Simulation summary

Task: estimate the PBE0 result for cubic Ca7 F16 Mg1 (Fm-3m).
Answer: net spin moment 0.00 μB per atom

Task: estimate the DD-RSH-CAM with spin-orbit coupling result for triclinic ordered Hf0.875Zr0.125O2 (P1).
Answer: calculated energy band gap 6.93 eV

Q: What does DFT-r2SCAN give for monoclinic Cu11 In9 (P2/m)?
A: The shear modulus G is 46 GPa and the tensile modulus is 120 GPa.

Task: estimate the DFT-r2SCAN result for the (21-30) hexagonal Bi3 Cu1 Zr5 surface (P63/mcm).
Answer: E_vac − E_F 3.92 eV

Task: estimate the DFT-r2SCAN result for neutral v_{O} in rhombohedral O6 Ti1 V3 (R3).
Answer: change in total cell magnetization due to one vacancy 0.00 μB

Task: estimate the r2SCAN+U result for Ni5GeO4(BO3)2 (Pmc21).
Answer: formation energy from the elements -1.73 eV atom⁻¹

Q: What does DFT-r2SCAN give for orthorhombic strontium orthostannate (Pbam)?
A: The formation energy from the elements is -2.61 eV atom⁻¹.

Q: What does the study of adsorption in HSE06+D4 (starting from r2SCAN's structures) give for the (110) tetragonal N1 Ta1 Zr1 surface (P4/nmm)?
A: The ΔE_ads(CO) at the HSE06-D4 level is -3.319 eV.

Task: estimate the DFT-r2SCAN result for tetragonal Al2 Ce1 Zn2 (I4/mmm).
Answer: calculated energy band gap 0.00 eV

Q: What does r2SCAN+rVV10 give for orthorhombic As2 La3 Se1 (Immm)?
A: The cell volume per atom is 29.0 Å^3/atom.

Task: estimate the r2SCAN+rVV10 result for triclinic Bi16 Ge16 Ru1 Te47 (P1).
Answer: density 6.59 g/cm^3, formation energy ΔE_cp relative to the most competing phases 50 meV per atom, E_coh per atom 3.02 eV atom⁻¹ and density of states at the Fermi level 0.14 per eV per atom

Q: What does DFT-r2SCAN give for tetragonal Ru1 Te4 Zr4 (I4/m)?
A: The formation energy from the elements is -0.87 eV atom⁻¹.